Calculated properties

Within PBEsol, a neutral N vacancy (site 1 of 2) in Hf2TiMo3N6 (P1) (36-atom cell, from the pure elements) is found to have an E_form of 3.37 eV.
Neutral H at an interstitial site (H(i)) in Cl6Na2PbSr (R3) (40-atom host supercell, chemical potentials taken from the elemental phases) was studied in vdW-DF2 (remark: doubtful: it includes the strain energy of another functional's geometry), where its E_form equals 3.09 eV.
A neutral missing vanadium atom (Va(V)) in CNbSnV (P-6m2) (32-atom host supercell, chemical potentials taken from the elemental phases) was studied in r2SCAN, where its E_form equals 2.32 eV.
Within PET-MAD-S 1.6 (machine-learned potential), a neutral native C interstitial (C(i)) in hafnium indium carbide MAX phase (32-atom host supercell, chemical potentials taken from the elemental phases) is found to have an E_form of 1.81 eV.
Within r2SCAN+rVV10, a neutral missing Se atom (VSe) (site 3 of 4) in Mo3Se8W (Imm2) (24-atom host supercell, chemical potentials taken from the elemental phases) is found to have an E_form of 3.24 eV.
Within HSE06, a neutral native Te interstitial (Te(i)) in Nb3SeTe7W (Cm) (36-atom host supercell, chemical potentials taken from the elemental phases) (remark: doubtful: it includes the strain energy of another functional's geometry) is found to have an E_form of 2.01 eV.
Within HSE06, a neutral missing Ag atom (VAg) (6-fold site) in AgCl3Cs (I4/mmm) (40-atom host supercell, chemical potentials taken from the elemental phases) (remark: doubtful: it includes the strain energy of another functional's geometry) is found to have an E_form of 1.77 eV.
Within LDA, neutral Pd on the Te site (PdTe) in GePdTe (P2_13) (24-atom host supercell, chemical potentials taken from the elemental phases) (remark: doubtful: it includes the strain energy of another functional's geometry) is found to have an E_form of 1.92 eV.
A neutral Ti-on-Mo antisite in Ti3Mo2Al (P4/mmm) (24-atom cell, from the pure elements) was studied in PET-MAD-S 1.6 (machine-learned potential), where its E_form equals 0.38 eV.
Within r2SCAN+SOC, neutral Zr on the Ru site (ZrRu) (site 1 of 3) in GaRu5Zr4 (P4/mmm) (40-atom host supercell, chemical potentials taken from the elemental phases) (remark: doubtful: it includes the strain energy of another functional's geometry) is found to have an E_form of 3.17 eV.
A neutral Cu interstitial in K2WCl4Br2 (I4/m) (36-atom cell, from the pure elements) was studied in r2SCAN (remark: doubtful: two programs disagree under PBEsol), where its E_form equals -2.43 eV.
Within r2SCAN, a neutral Co vacancy in NbFeCo4 (F-43m) (24-atom cell, from the pure elements) (remark: doubtful: it includes the strain energy of another functional's geometry) is found to have an E_form of 0.94 eV.
Within PBEsol, a neutral missing Cu atom (VCu) in CaCu2P2 (I4/mmm) (25-atom host supercell, chemical potentials taken from the elemental phases) is found to have an E_form of -0.04 eV.
Within r2SCAN, a neutral H interstitial in Ba3RuCu2O9 (P-3m1) (30-atom cell, from the pure elements) (remark: doubtful) is found to have an E_form of -1.33 eV.
Within PBEsol, neutral Se on the Sc site (SeSc) (next to 1 Au and 5 Se) in AuSc4Se3 (P2/c) (32-atom host supercell, chemical potentials taken from the elemental phases) is found to have an E_form of 1.82 eV.
Within r2SCAN, neutral Sb on the Ga site (SbGa) in Al3GaSb4 (P3m1) (32-atom host supercell, chemical potentials taken from the elemental phases) is found to have an E_form of 1.83 eV.
Within HSE06, a neutral missing Sn atom (VSn) in Bi4In5Sn2 (P2/m) (33-atom host supercell, chemical potentials taken from the elemental phases) (remark: doubtful: it includes the strain energy of another functional's geometry) is found to have an E_form of -0.12 eV.
Within PBEsol, neutral Al on the Li site (AlLi) in spinel Al5LiO8 (56-atom host supercell, chemical potentials taken from the elemental phases) is found to have an E_form of 5.69 eV.
Within HSE06, a neutral O vacancy in Sc6Cu2O (P21/c) (36-atom cell, from the pure elements) (remark: doubtful: it includes the strain energy of another functional's geometry) is found to have an E_form of 6.42 eV.
A neutral Sr vacancy in Sr3BiO6 (R-3) (40-atom cell, from the pure elements) was studied in HSE06 (remark: doubtful: it includes the strain energy of another functional's geometry), where its E_form equals 10.98 eV.
Within MACE-MPA-0 (machine-learned potential), a neutral native Bi interstitial (Bi(i)) in BiIn2Pd8 (P4/mmm) (33-atom host supercell, chemical potentials taken from the elemental phases) is found to have an E_form of 0.64 eV.
Within HSE06, neutral H at an interstitial site (H(i)) in FeMn3Ni12 (Cmmm) (32-atom host supercell, chemical potentials taken from the elemental phases) (remark: doubtful: it includes the strain energy of another functional's geometry) is found to have an E_form of 0.01 eV.
Within SevenNet-l3i5+D3(BJ) (machine-learned potential), a neutral Ga interstitial in Ga2Al2P3As (Pm) (32-atom cell, from the pure elements) is found to have an E_form of 2.33 eV.
A neutral N vacancy in Ti4AlAsN2 (P-6m2) (32-atom cell, from the pure elements) was studied in r2SCAN, where its E_form equals 4.71 eV.
Within r2SCAN, neutral vanadium on the Ga site in C3Ga2V5 (R-3m) (40-atom host supercell, chemical potentials taken from the elemental phases) is found to have an E_form of 1.04 eV.
A neutral native Mg interstitial (Mg(i)) in F6MgRb2Zn (P4/mmm) (30-atom host supercell, chemical potentials taken from the elemental phases) was studied in PET-OMat-S (machine-learned potential), where its E_form equals 0.92 eV.
Within rVV10, neutral Se on the Pt site (SePt) (site 2 of 2) in Pt4Se10Sn (P-3m1) (45-atom host supercell, chemical potentials taken from the elemental phases) is found to have an E_form of 1.50 eV.
Within r2SCAN, neutral Al on the Y site (AlY) in Al2Cu3Y (Cmcm) (24-atom host supercell, chemical potentials taken from the elemental phases) is found to have an E_form of 2.18 eV.
Neutral Ni on the Mn site (NiMn) (14-fold site) in Co5Mn4Ni (P4/mmm) (40-atom host supercell, chemical potentials taken from the elemental phases) was studied in PBEsol, where its E_form equals 0.08 eV.
A neutral native Pd interstitial (Pd(i)) in Pd2Te3 (R-3m) (35-atom host supercell, Pd-rich regime) was studied in LDA (remark: doubtful: it includes the strain energy of another functional's geometry), where its E_form equals -0.70 eV.
A neutral As vacancy (next to 2 Al and 2 In) in InAl3As3Sb (C2) (48-atom cell, from the pure elements) was studied in optB88-vdW (remark: doubtful: it includes the strain energy of another functional's geometry), where its E_form equals 2.56 eV.
Within r2SCAN+D3(BJ), a neutral Zn-on-Si antisite in Y3PdZn3Si2 (P31m) (27-atom cell, from the pure elements) is found to have an E_form of 1.14 eV.